Calculated properties

An O atom (bonded to 2 In and 2 Ga; 3.37 Å from the defect) at interstitial H (charge +1; as a hydroxyl; nearest metals Ga at 2.3 Å, In at 2.6 Å, In at 2.6 Å, Ga at 2.7 Å and Ga at 2.7 Å) in indium gallium oxide (amorphous, 1 In per 2 Ga) was studied in r2SCAN (remark: such values missed their lab check; a learned potential made the glass), where its ¹⁷O NMR quadrupolar coupling parameter C_Q equals 2.67 MHz and its EFG tensor asymmetry equals 0.86. The complex formed by an In substitutional on Ga and a Be substitutional on Ga (InGa–BeGa) in wurtzite gallium mononitride (charge 0, spin 1/2, about C1 symmetry, nucleus: N with 3 Ga at 1.94 Å, with the most spin) was studied in r2SCAN on HSE06 geometries, where its ¹⁴N quadrupole coupling constant e²qQ/h equals 3.92 MHz and its Voronoi spin population of the atom equals 0.733 electrons.